Q: What does PET-OMat-S (machine-learned potential) give for Ni8Fe2Mn (#12)?
A: The arithmetic mean of the Voigt and Reuss shear moduli is 84.48 GPa, the isotropic Young's modulus in the Voigt–Reuss–Hill (VRH) scheme is 218.1 GPa, the Poisson's ratio (Voigt–Reuss–Hill average) is 0.291, the polycrystalline longitudinal elastic wave velocity v_l is 5.763 km/s, the transverse elastic wave velocity in the polycrystal is 3.131 km/s and the Debye temperature from elastic constants is 465.6 K.

Q: What does PET-OMat-S (machine-learned potential) give for NaPdSb (P63/mmc)?
A: The arithmetic mean of the Voigt and Reuss shear moduli is 23.29 GPa, the isotropic Young's modulus in the Voigt–Reuss–Hill (VRH) scheme is 62.35 GPa, the elastic constant C11 is 118.0 GPa, the elastic constant C12 is 53.88 GPa, the elastic constant C13 is 44.58 GPa and the elastic constant C33 is 75.51 GPa.

Task: estimate the PET-OMat-S (machine-learned potential) result for Bi3Ga4N (#221).
Answer: arithmetic mean of the Voigt and Reuss shear moduli 17.45 GPa, isotropic Young's modulus in the Voigt–Reuss–Hill (VRH) scheme 46.71 GPa, elastic constant C11 115.8 GPa, elastic constant C12 14.43 GPa, elastic constant C44 6.87 GPa and Poisson's ratio (Voigt–Reuss–Hill average) 0.339

Task: estimate the MACE-MPA-0+D3(BJ) (machine-learned potential) result for BaP2HfO6 (#148) (remark: doubtful: it relaxed to a cell whose proportions differ from the given one's by over 8%).
Answer: arithmetic mean of the Voigt and Reuss shear moduli 36.68 GPa, isotropic Young's modulus in the Voigt–Reuss–Hill (VRH) scheme 94.76 GPa, elastic constant C11 138.5 GPa, elastic constant C12 29.28 GPa, elastic constant C13 61.76 GPa and elastic constant C33 99.78 GPa

Task: estimate the PET-OMAD-S (machine-learned potential) result for AlAgS2 (#160).
Answer: arithmetic mean of the Voigt and Reuss shear moduli 30.56 GPa, isotropic Young's modulus in the Voigt–Reuss–Hill (VRH) scheme 81.88 GPa, total energy with respect to the Ama2 structure -52.74 meV/atom, Poisson's ratio (Voigt–Reuss–Hill average) 0.340, polycrystalline longitudinal elastic wave velocity v_l 5.231 km/s and transverse elastic wave velocity in the polycrystal 2.578 km/s

Task: estimate the PBEsol result for Ga2Al2P3Sb (R3m).
Answer: arithmetic mean of the Voigt and Reuss shear moduli 38.39 GPa, isotropic Young's modulus in the Voigt–Reuss–Hill (VRH) scheme 97.65 GPa, elastic constant C11 125.0 GPa, elastic constant C12 46.22 GPa, elastic constant C13 37.90 GPa and elastic constant C33 149.1 GPa

Task: estimate the PET-OMat-S (machine-learned potential) result for TiAgScSe4 (#74).
Answer: arithmetic mean of the Voigt and Reuss shear moduli 17.41 GPa, isotropic Young's modulus in the Voigt–Reuss–Hill (VRH) scheme 47.58 GPa, Poisson's ratio (Voigt–Reuss–Hill average) 0.366, polycrystalline longitudinal elastic wave velocity v_l 4.036 km/s, transverse elastic wave velocity in the polycrystal 1.855 km/s and Debye temperature from elastic constants 215.1 K

Task: estimate the PET-OMat-S (machine-learned potential) result for CoMgGe (#129).
Answer: arithmetic mean of the Voigt and Reuss shear moduli 44.70 GPa, isotropic Young's modulus in the Voigt–Reuss–Hill (VRH) scheme 114.9 GPa, elastic constant C11 157.1 GPa, elastic constant C12 53.21 GPa, elastic constant C13 58.70 GPa and elastic constant C33 146.9 GPa

Q: What does MACE-MPA-0 (machine-learned potential) give for NiAg6Al (P4/mmm)?
A: The arithmetic mean of the Voigt and Reuss shear moduli is 28.11 GPa, the isotropic Young's modulus in the Voigt–Reuss–Hill (VRH) scheme is 76.46 GPa, the elastic constant C11 is 108.4 GPa, the elastic constant C12 is 83.50 GPa, the elastic constant C13 is 81.34 GPa and the elastic constant C33 is 111.5 GPa.

Q: What does r²SCAN give for MgSc2SnO6 (R3)?
A: The arithmetic mean of the Voigt and Reuss shear moduli is 83.95 GPa, the isotropic Young's modulus in the Voigt–Reuss–Hill (VRH) scheme is 216.7 GPa, the elastic constant C11 is 305.9 GPa, the elastic constant C12 is 141.4 GPa and the elastic constant C13 is 104.3 GPa.

Task: estimate the PET-OMat-S+D3(BJ) (machine-learned potential) result for Bi3SbSeTe5 (#160).
Answer: arithmetic mean of the Voigt and Reuss shear moduli 16.75 GPa, isotropic Young's modulus in the Voigt–Reuss–Hill (VRH) scheme 43.21 GPa, elastic constant C11 61.75 GPa, elastic constant C12 19.62 GPa, elastic constant C13 26.15 GPa and elastic constant C33 43.13 GPa

Task: estimate the PBEsol result for SnPb2ZnS4 (#12).
Answer: arithmetic mean of the Voigt and Reuss shear moduli 16.09 GPa, isotropic Young's modulus in the Voigt–Reuss–Hill (VRH) scheme 43.64 GPa, Poisson's ratio (Voigt–Reuss–Hill average) 0.356, polycrystalline longitudinal elastic wave velocity v_l 3.290 km/s and transverse elastic wave velocity in the polycrystal 1.554 km/s

Task: estimate the PBEsol result for InAs (#186) (constrained to the InSb lattice).
Answer: arithmetic mean of the Voigt and Reuss shear moduli 20.72 GPa, isotropic Young's modulus in the Voigt–Reuss–Hill (VRH) scheme 44.11 GPa, elastic constant C11 46.49 GPa, elastic constant C12 4.33 GPa, elastic constant C13 0.16 GPa and elastic constant C33 49.52 GPa
Experiment gives unstrained InAs (F-43m) a shear modulus of 30.5 GPa (isotropic average) and a Young's modulus of 76 GPa (polycrystal).

Q: What does LDA give for VTiS2Se2 (#164) (remark: doubtful)?
A: The arithmetic mean of the Voigt and Reuss shear moduli is 40.74 GPa, the isotropic Young's modulus in the Voigt–Reuss–Hill (VRH) scheme is 97.54 GPa, the elastic constant C11 is 165.1 GPa, the elastic constant C12 is 33.56 GPa, the elastic constant C13 is 19.02 GPa and the elastic constant C33 is 63.49 GPa.

Task: estimate the Stillinger-Weber (force field) result for Hg2Cd3Se2Te3 (#8).
Answer: arithmetic mean of the Voigt and Reuss shear moduli 19.96 GPa, isotropic Young's modulus in the Voigt–Reuss–Hill (VRH) scheme 52.34 GPa, elastic constant C11 75.24 GPa, elastic constant C12 33.06 GPa, elastic constant C13 30.20 GPa and elastic constant C33 78.19 GPa

Task: estimate the rigid-ion Morse (force field) result for Ti2Al2O7 (#227).
Answer: arithmetic mean of the Voigt and Reuss shear moduli 88.08 GPa, isotropic Young's modulus in the Voigt–Reuss–Hill (VRH) scheme 231.7 GPa, elastic constant C11 502.3 GPa, elastic constant C12 62.62 GPa, elastic constant C44 42.49 GPa and Poisson's ratio (Voigt–Reuss–Hill average) 0.315